Formula  Space group  Method  N(E) within ~0.2 eV of E_F [states/eV per atom]
Sn2N2Se  No. 194  AM05  0.194